Formula  Space group  Functional  Phonon-limited resistivity at 300 K [μΩ cm]
cubic Li2MgZn  F-43m, #216  DFT (PBEsol)  9.1
tetragonal Li2AgSn2  I41/amd, #141  DFT (PBEsol)  16.6
trigonal AcAlGe2  P-3m1, #164  DFT (PBEsol)  54.5
ZrIn  P4/mmm  DFT (PBEsol)  16.1
trigonal LaMg2As2  P-3m1, #164  DFT (PBEsol)  41.7
tetragonal ThCoSi3  I4mm, #107  r2SCAN meta-GGA  25.1
Pd3Hg2O2  R-3m  DFT (PBEsol)  19.9
tetragonal ZrCuSi  I4/mmm, #139  DFT (PBEsol)  13.2
Ti3B4Sb  P-6m2  DFT (PBEsol)  18.2
rhombohedral Li6Sb  R-3m, #166  r2SCAN meta-GGA  23.8
tetragonal SrNiN  P4/mmm, #123  DFT (PBEsol)  3.7
hexagonal CaZn5  P6/mmm, #191  DFT (PBEsol)  12.0
rhombohedral HfTa2C2  R-3m, #166  r2SCAN meta-GGA  12.5
YScSb2  P4/mmm  r2SCAN meta-GGA  25.3
cubic PaGe  Fm-3m, #225  DFT (PBEsol)  14.7
cubic Sc4GeAs3  Pm-3m, #221  r2SCAN meta-GGA  19.6
tetragonal AuTl2  I4/mcm, #140  r2SCAN meta-GGA  46.0
YTiSi3  P63/mmc  r2SCAN meta-GGA  24.5
orthorhombic YNiGa4  Cmcm, #63  r2SCAN meta-GGA  22.0
tetragonal SrIrSi  P4/nmm, #129  r2SCAN meta-GGA  24.0
rhombohedral Sc2Mg3Cd3  R3m, #160  r2SCAN meta-GGA  13.4
cubic Li2NiSi  F-43m, #216  r2SCAN meta-GGA  7.9
hexagonal NbBeB  P63/mmc, #194  DFT (PBEsol)  9.8
CaF2-type platinum dialuminide  -  DFT (PBEsol)  6.8
rhombohedral Sr4Pt4GeP3  R3, #146  r2SCAN meta-GGA  227.6
trigonal LiYCu2P2  P-3m1, #164  r2SCAN meta-GGA  38.4
tetragonal Zr2ZnGa5  I4/mmm, #139  r2SCAN meta-GGA  13.5
tetragonal TaSiSb  P4/nmm, #129  r2SCAN meta-GGA  28.6
Zr2ZnAl3  R-3m  r2SCAN meta-GGA  21.9
trigonal TcRh2  P-3m1, #164  DFT (PBEsol)  9.0
cubic Ti3InB  Pm-3m, #221  DFT (PBEsol)  51.5
hexagonal Mg3N  P63/mmc, #194  DFT (PBEsol)  14.8